Simulation summary

We ran DFT-HSE06 on B5AlN4As2 (space group P3m1) and found that its average volume per atom is 9 Å³/atom.
When Sc₆Bi₄SeS (space group C2/m) is calculated with DFT-r2SCAN, the ρ_calc is 6.904 g/cm³, the mean nearest-neighbour (NN) spacing is 2.804 angstrom, the lattice parameter along the a axis is 7.119 angstrom, the b-axis lattice constant is 12.36 angstrom, the c is 7.110 angstrom and the angle between the a and c axes of the conventional cell is 110.6 °.
When Be₃Cd₅S₈ (space group R3m) is calculated with PET-MAD-S 1.6 (machine-learned potential), the formation energy from the elements is -0.9 eV atom⁻¹.
We ran HISS on CuBC₄N₄ (space group P4̄3m) (-2.4% biaxial strain in the (111) plane) and found that its theoretical band gap E_g is 5.4 eV.
Experiment gives unstrained SrSnO3 (perovskite, Pnma) a static permittivity of 18 (ceramic, 293 K, at 1 MHz). When SrSnO₃ (space group C2/m) (on the lattice of CaSnO3) is calculated with DFT-r2SCAN, the low-frequency dielectric constant is 11.
When InBNP (space group P3m1) (at 10 GPa) is calculated with DFT-PBEsol, the lowest zone-center optical phonon frequency (negative if imaginary) is 119.2 cm^-1.
When CsAgAlF₆ (space group C2) is calculated with PBEsol+D3, the near-Fermi-level density of states (DOS, window half-width ≈ 0.2 eV) is 0.687 states/eV per atom.
We ran r2SCAN+D3(BJ) on black P (space group Cmce) (-2.25% uniaxial strain along [100], other dimensions held) and found that its lowest zone-center optical phonon frequency (negative if imaginary) is 127.3 cm^-1.
We ran DD-PBE0 on InAl₂P₃ (space group I4̄m2) (+2% biaxial strain in the (001) plane) and found that its theoretical smallest direct gap is 2.368 eV.
We ran DFT-PBEsol on SnSi₄C₅ (space group P3m1) and found that its hole conductivity effective mass (directional harmonic mean) is 0.606 m₀, its Voigt–Reuss–Hill shear modulus is 150.6 GPa, its Young's modulus E in the Hill approximation is 360.5 GPa, its elastic tensor component C11 is 422.7 GPa and its elastic tensor component C12 is 99.56 GPa.
When BaSr₃Te₂Br₄ (space group Pm) is calculated with GLLB-SC, the hole conductivity effective mass (directional harmonic mean) is 0.886 m₀.
When Rb₂SnBr₆ (space group I4/m) is calculated with DFT-PBEsol, the formation energy from the elements is -1.4 eV atom⁻¹.